Simulation summary

crystal & case & method & remark & result \\
\hline
a 3-atom Ir cluster on Si(100)-(2×1), with one H on each dimer atom & lowest form found, including any reaction with the surface & r2SCAN+rVV10 & this method missed its lab check; an atom lies within the surface; may include a change of the surface itself; it reacts with the surface, and a lower structure may well be missing & average adatom–adatom binding energy per atom of the cluster, isolated-adatom reference (positive = attractive) 0.77 eV \\
Zn_3 on hydroxylated monoclinic HfO₂(-111), terminal OH density 2.3 nm⁻², bridging OH density 2.3 nm⁻² & most stable structure located, not reacted with the substrate & rev-vdW-DF2 & the same calculation in r2SCAN+rVV10 missed its lab check & average adatom–adatom binding energy per atom of the cluster, isolated-adatom reference (positive = attractive) 0.00 eV; energy to remove one atom from the cluster as an isolated adatom 0.00 eV; formation energy per atom with respect to bulk metal 0.81 eV; average binding energy per atom of the supported cluster, free-atom reference (positive = bound) 0.29 eV \\
a 6-atom Re cluster on Pt(111) & lowest form found, unreacted with the surface & r2SCAN+rVV10 & this method missed its lab check; the program warned about an electronic state & average adatom–adatom binding energy per atom of the cluster, isolated-adatom reference (positive = attractive) 1.24 eV; energy to remove one atom from the cluster as an isolated adatom 1.56 eV; formation energy per atom with respect to bulk metal 1.51 eV; average binding energy per atom of the supported cluster, free-atom reference (positive = bound) 6.45 eV; E_4 + E_2 − EN (adsorbed clusters, N the total number of atoms) 2.22 eV; E_3 + E_3 − EN (adsorbed clusters, N the total number of atoms) 2.40 eV \\
Mg_3 on TiN(111):F, with F in all sites of the next N layer & most stable structure located, not reacted with the substrate & DFT (PBEsol) & the same calculation in r2SCAN+rVV10 missed its lab check; an idealized termination & average adatom–adatom binding energy per atom of the cluster, isolated-adatom reference (positive = attractive) 0.47 eV; energy to remove one atom from the cluster as an isolated adatom 0.84 eV; formation energy per atom with respect to bulk metal 1.21 eV; average binding energy per atom of the supported cluster, free-atom reference (positive = bound) 0.51 eV \\
a 4-atom W cluster on bare rutile TiO2(110) & lowest form found, unreacted with the surface & r2SCAN+rVV10 & this method missed its lab check; rests on an intact structure that is metastable against reacting with the surface; depends on the slab's thickness & average adatom–adatom binding energy per atom of the cluster, isolated-adatom reference (positive = attractive) 1.61 eV; energy to remove one atom from the cluster as an isolated adatom 2.97 eV; E_2 + E_2 − EN (adsorbed clusters, N the total number of atoms) 3.08 eV \\
supported Ru5 cluster on low-cristobalite SiO₂(101) covered with OSiMe3 at 2.4 groups/nm² and OH at 2.4 groups/nm² & most stable structure located, not reacted with the substrate & DFT (PBEsol) & the same calculation in r2SCAN+rVV10 missed its lab check; may include a change of the surface itself; an atom lies within the surface; rests on an intact structure that is metastable against reacting with the surface & average adatom–adatom binding energy per atom of the cluster, isolated-adatom reference (positive = attractive) 2.76 eV; energy to remove one atom from the cluster as an isolated adatom 4.48 eV; formation energy per atom with respect to bulk metal 3.28 eV; average binding energy per atom of the supported cluster, free-atom reference (positive = bound) 4.48 eV; E_3 + E_2 − EN (adsorbed clusters, N the total number of atoms) 6.43 eV \\
a 2-atom Co cluster on bare monoclinic WO3(001) & lowest form found, unreacted with the surface & DFT (PBEsol) & the same calculation in r2SCAN+rVV10 missed its lab check; may include a change of the surface itself; an atom lies within the surface & average adatom–adatom binding energy per atom of the cluster, isolated-adatom reference (positive = attractive) -0.06 eV; energy to remove one atom from the cluster as an isolated adatom -0.13 eV \\
3-atom magnesium cluster supported on clean CoSi₂(111) with Si-Co-Si trilayer termination & most stable structure located, not reacted with the substrate & r2SCAN+rVV10 & this method missed its lab check & average adatom–adatom binding energy per atom of the cluster, isolated-adatom reference (positive = attractive) -0.28 eV; energy to remove one atom from the cluster as an isolated adatom -0.50 eV; formation energy per atom with respect to bulk metal -1.11 eV; average binding energy per atom of the supported cluster, free-atom reference (positive = bound) 2.93 eV \\
a 4-atom Mg cluster on Co(0001) & lowest form found, unreacted with the surface & r2SCAN+rVV10 & this method missed its lab check; a larger cell may hold a lower, longer shape & average adatom–adatom binding energy per atom of the cluster, isolated-adatom reference (positive = attractive) -0.08 eV; formation energy per atom with respect to bulk metal -0.44 eV; average binding energy per atom of the supported cluster, free-atom reference (positive = bound) 2.26 eV; E_2 + E_2 − EN (adsorbed clusters, N the total number of atoms) -0.12 eV \\
Ir_3 on clean Ge(100)-p(2×2) with buckled dimers & best structure found, including reacted configurations & r2SCAN+rVV10 & this method missed its lab check; may include a change of the surface itself; an atom lies within the surface; the lowest form lies wholly beneath the top layer; it reacts with the surface, and a lower structure may well be missing & average adatom–adatom binding energy per atom of the cluster, isolated-adatom reference (positive = attractive) 0.44 eV; formation energy per atom with respect to bulk metal 0.29 eV \\
a 2-atom Sb cluster on Al(111) & lowest form found, unreacted with the surface & RPBE & the same calculation in r2SCAN+rVV10 missed its lab check & average adatom–adatom binding energy per atom of the cluster, isolated-adatom reference (positive = attractive) -0.17 eV; energy to remove one atom from the cluster as an isolated adatom -0.35 eV; average binding energy per atom of the supported cluster, free-atom reference (positive = bound) 2.67 eV \\
a 3-atom Sn cluster on bare TaC(100) & lowest form found, unreacted with the surface & RPBE & the same calculation in r2SCAN+rVV10 missed its lab check & average adatom–adatom binding energy per atom of the cluster, isolated-adatom reference (positive = attractive) 0.06 eV; energy to remove one atom from the cluster as an isolated adatom 0.03 eV; average binding energy per atom of the supported cluster, free-atom reference (positive = bound) 2.92 eV \\
cluster of 6 Co atoms on the bare monoclinic ZrO₂(-111) surface & most stable structure located, not reacted with the substrate & DFT (PBEsol) & the same calculation in r2SCAN+rVV10 missed its lab check; rests on an intact structure that is metastable against reacting with the surface & average adatom–adatom binding energy per atom of the cluster, isolated-adatom reference (positive = attractive) 1.87 eV; energy to remove one atom from the cluster as an isolated adatom 2.22 eV \\
Ni_4 cluster on β-Si₃N₄(10-10) with 4.5 NH₂ and 4.5 NH groups per nm² & most stable structure located, not reacted with the substrate & DFT (PBEsol) & the same calculation in r2SCAN+rVV10 missed its lab check; may include a change of the surface itself; an atom lies within the surface & average adatom–adatom binding energy per atom of the cluster, isolated-adatom reference (positive = attractive) 0.78 eV; energy to remove one atom from the cluster as an isolated adatom 0.94 eV \\
Re_2 supported on bare W₂N(001) with the tetragonal β-Mo₂N structure & best structure found, including reacted configurations & r2SCAN+rVV10 & this method missed its lab check; it reacts with the surface, and a lower structure may well be missing; the slab's magnetism may be an artefact; the surface is metastable, as it has a lower form & average adatom–adatom binding energy per atom of the cluster, isolated-adatom reference (positive = attractive) 0.05 eV; formation energy per atom with respect to bulk metal 0.53 eV; average binding energy per atom of the supported cluster, free-atom reference (positive = bound) 7.43 eV \\
a 2-atom In cluster on Ag(111) & lowest form found, unreacted with the surface & RPBE & the same calculation in r2SCAN+rVV10 missed its lab check & average adatom–adatom binding energy per atom of the cluster, isolated-adatom reference (positive = attractive) 0.06 eV; energy to remove one atom from the cluster as an isolated adatom 0.13 eV; average binding energy per atom of the supported cluster, free-atom reference (positive = bound) 1.77 eV \\